First-principles data

hybrid DFT (HSE06) predicts that MgPb3S3Se in R3m, No. 160 has a computed smallest valence-to-conduction band gap at the same k-point of 1.147 eV and an optical transition energy (median) of 3.752 eV.
DFT (r2SCAN) gives MnPd11 in Immm (-1.6% biaxial strain in the (001) plane) (remark: not the ground state) a magnetic moment per atom of 0.64 μ_B/atom.
PET-OMat-S (machine-learned potential) predicts that CrWFe10 in Cm, No. 8 has a formation enthalpy of 0.12 eV atom⁻¹.
DFT (r2SCAN) predicts that Pd3Au2Ga2 in C2/m, No. 12 has a minimum first-shell coordination distance d_min of Pd of 2.498 Å and a maximum first-shell Pd–neighbour separation r_max of 2.902 Å.
DFT-PBEsol gives Sc4As2Se3 in C2/m, No. 12 a mean atomic volume of 22.1 Å³/atom.
DFT-PBEsol gives Rb2Pt3S4 in Fmmm, No. 69 (biaxial ε_∥ = -2%, (001) plane) a maximum first-shell Rb–neighbour separation r_max of 4.574 Å and a (001) out-of-plane strain of 2.209 %.
r²SCAN-L predicts that TiCoPtAl in F-43m, No. 216 has a formation enthalpy of -0.81 eV atom⁻¹.
HSE06+D3 gives C8H8N18O8 in P-1, No. 2 (biaxial ε_∥ = +2%, (001) plane) a maximum first-shell O–neighbour separation r_max of 1.225 Å and a (001) out-of-plane strain of -1.417 %.
DFT (r2SCAN) predicts that Sr2Ga2Bi in Cmmm (+1% biaxial strain in the (001) plane) has a mean atomic volume of 29.8 Å³/atom.
DFT (r2SCAN) gives Mo2CrMn3 in R-3m, No. 166 (remark: without LO-TO splitting) a maximum zone-center phonon frequency (no LO-TO splitting) of 335 cm-1.
DFT (r2SCAN) gives Ba2ZnO3 in Immm, No. 71 ([100] axis strained uniaxially by +2%) a computed smallest valence-to-conduction band gap at the same k-point of 1.167 eV.
hybrid DFT (HSE06) predicts that RhCo3Ni in Imm2, No. 44 has a computed energy gap of 0.00 eV.
hybrid DFT (HSE06) gives MgMn2SnO6 in R3 a magnetic moment per atom of 0.80 μ_B/atom.
r²SCAN+SOC gives SrCaRu2O6 in P4/mmm, No. 123 a density of states N(E) averaged over approximately E_F ± 0.2 eV of 0.227 states/eV per atom, a highest spin moment of any atom of 1.471 Bohr magnetons and a largest magnitude of the atomic orbital moment μ_L of 0.009 Bohr magnetons.
WC gives W2CoPtNi2 in P4mm, No. 99 a computed energy gap of 0.00 eV.
rVV10 predicts that C22H12S2 in P1, No. 1 has a computed energy gap of 1.15 eV.
DFT (r2SCAN) gives LaAuSe in P4/nmm a lattice constant a of 5.000 Å, a unit-cell parameter c of 6.891 Å, a volumetric mass density of 7.997 g cm⁻³ and an average nearest-neighbor distance of 2.963 Å.
hybrid DFT (HSE06) predicts that MgTiAu4 in Cmmm, No. 65 has a computed energy gap of 0.00 eV.
MS0 predicts that CdTi2C in R-3m, No. 166 (at the lattice parameters of MgTi2C) has a density of states N(E) averaged over approximately E_F ± 0.2 eV of 0.476 states/eV per atom and a mean Fermi velocity ⟨v_F⟩ of 3.671 10⁵ m/s.
hybrid DFT (HSE06) predicts that Au4CuBi4 in I-42m has a computed energy gap of 0.00 eV.
MEAM (force field) gives Cr5Ni3 in Cmmm, No. 65 (remark: doubtful: it relaxed to a cell whose proportions differ from the given one's by over 8%) a bulk modulus K of 189 GPa.
HSE06+BSE predicts that SrHOF in P6_3mc, No. 186 has an electron–hole binding energy of the lowest direct excitonic state of 1.215 eV, an energy of the first bright exciton of 5.390 eV and a refractive index at 589 nm including excitonic effects of 1.655.
GAM predicts that Ta5Ga3 in I4/mcm, No. 140 (biaxial ε_∥ = +1.6%, (110) plane) has a density of states N(E) averaged over approximately E_F ± 0.4 eV of 0.614 states/eV per atom.
hybrid DFT (HSE06) gives gallium antimonide (GaSb) in Fm-3m, No. 225 a mean atomic volume of 23.6 Å³/atom.
DFT-PBEsol gives LuLiSSe in C2/m, No. 12 a computed energy gap of 1.74 eV.
MS0 predicts that BaPtIrGe2 in I-4m2, No. 119 has a density of states N(E) averaged over approximately E_F ± 0.2 eV of 0.376 states/eV per atom.
PET-OMat-S (machine-learned potential) gives ScTi2VO6 in R3, No. 146 (R3 chemical order, 100% hetero-pairs) a mean atomic volume of 11.1 Å³/atom.
mBEEF gives Na2TaNbO6 in Imm2, No. 44 a m_e* of 0.49 m0.
DFT (r2SCAN) predicts that CuAgAl2Te4 in P1, No. 1 has an orientationally averaged effective hole mass (harmonic average) of 0.307 m0 and a relative energy vs. I-4 ordering of 52.02 meV per atom.
hybrid DFT (HSE06) predicts that ScInAlN3 in P3m1, No. 156 ([0001] axis strained uniaxially by -1.2%) has a computed smallest valence-to-conduction band gap at the same k-point of 2.032 eV.
DFT-PBEsol predicts that MnPd2Ga in I4/mmm, No. 139 has an orbital moment m_orb of the most strongly magnetic element of 0.025 Bohr magnetons.
RPA@r²SCAN predicts that MgTiCuGa in Pmmm, No. 47 (remark: doubtful: it includes the strain energy of another functional's geometry) has a formation enthalpy of -0.22 eV atom⁻¹.